* ordered Cd0.5Zn0.5S (P-4m2, no. 115): PET-OMAD-S (machine-learned potential) wavenumber of the lowest-lying optical phonon at the Brillouin zone centre (negative if imaginary) 69.72 cm⁻¹
* PtIn2 (Fm-3m, no. 225), -2% biaxial strain in the (001) plane: PET-OMat-S (machine-learned potential) wavenumber of the lowest-lying optical phonon at the Brillouin zone centre (negative if imaginary) 118.8 cm⁻¹